With B3LYP-D4/C-PCM, we obtain for the transition state in the aqueous cleavage of the Si-O bond of Si(CH3)3-OSiH3 (a cluster model of a low-k organosilicate) by water (helped by NH3) (3 further explicit waters, etchant at 1 mol/L, direct path with no adduct; at this point: Si-O forms, Si-O breaks and H transfer) a Si-O distance (bond to the leaving group) of 1.888 Å, a magnitude of the imaginary frequency of 888 cm-1, a Si-O distance (forming bond) of 2.024 Å and an angle between the forming bond and the bond to the leaving group of 176 degrees.
Calculations on the second intermediate in the aqueous cleavage of the Si-O bond of Si(NH2)(OH)2-OSiH3 (a cluster model of silicon oxynitride) by HF (3 further explicit waters, etchant at 1 mol/L, associative path; at this point: adduct) with B3LYP-D4/C-PCM yield a Si-O distance (bond to the leaving group) of 1.716 Å, a Si-F distance (new bond) of 1.716 Å and an angle between the new bond and the bond to the leaving group of 165 degrees.
Calculations on gaseous Si(O)Me2 (name: dimethyloxosilicon) with ωB97X-D3(BJ) yield a Si-O distance of 1.519 Å, a Si-C distance (center to ligand) of 1.856 Å, a C-Si-C angle of 112 degrees and a C-Si-O angle of 124 degrees.
With B3LYP-D4/C-PCM, we obtain for the first transition state in the aqueous cleavage of the Si-O bond of Si(OSiH3)2(NH2)-OSiH3 (a cluster model of silicon oxynitride) by HF with H3O⁺ (3 further explicit waters, etchant at 1 mol/L, its parts already together, associative path; at this point: Si-F forms and 2 H transfers) a Si-O distance (bond to the leaving group) of 1.607 Å, a magnitude of the imaginary frequency of 209 cm-1, a Si-F distance (forming bond) of 2.356 Å and an angle between the forming bond and the bond to the leaving group of 82 degrees.